Computed values

Within RPBE, monoclinic Ta5Ni6Sn6(001) (Cm) is found to have a ΔE_Cl (RPBE) of -2.70 eV, an OH adsorption energy (RPBE) of -2.30 eV and an E_ads(Cl) − E_ads(OH) (RPBE) of -0.40 eV.

cubic Ni2TiSn(110) (Fm-3m) was studied in RPBE, where its ΔE_Cl (RPBE) equals -1.86 eV, its OH adsorption energy (RPBE) equals -1.11 eV and its E_ads(Cl) − E_ads(OH) (RPBE) equals -0.74 eV.